Calculated properties

HSE06 run on monoclinic (P21/c) Hf0.5Zr0.5O2 with Al on 6.25% of the cation sites, Ti on 3.12% of the cation sites and compensating vacancies on 1.56% of the O sites, stress-free, one quasi-random Zr15Hf14Al2TiO63 cell (remark: not checked against measurements) finished: shortest cell edge in the pseudocubic setting = 5.121 Å, intermediate-length cell edge in the pseudocubic setting = 5.134 Å, longest edge of the pseudocubic cell = 5.317 Å
HISS run on low quartz (silicon dioxide), Zr on the Si site next to S on the O site (Zr_Si–S_O), total spin moment of 1 μB in the +3 charge state and 0 μB in the +2 charge state, with a metastable structure in the +3 charge state (remark: it has rearranged away from the named sites; an unsure charge correction; such values missed their lab check) finished: emission FWHM at 0 K for electron capture in charge state +3 = 0.66 eV